Simulation summary

At the r²SCAN level, Sc₄GeTe₃ [Cmmm, orthorhombic] (Immm ordering, 42% unlike pairs) shows a ρ of 5.365 g cm⁻³, an avg. NN distance rNN of 2.806 Å, a unit cell dimension a of 8.280 Å, a b lattice parameter of 11.64 Å and a c-axis length of 4.080 Å.